{"compound": "Fe3O2Br5", "space_group": "Imm2", "method": "PBE+U", "magnetic moment [μ_B/atom]": 0.00}
{"compound": "La2MnInO6 (lanthanum manganese indium oxide)", "space_group": "P21/c, No. 14", "method": "r2SCAN+U+rVV10", "remark": "the magnetic order is undecided", "magnetic moment [μ_B/atom]": 0.40}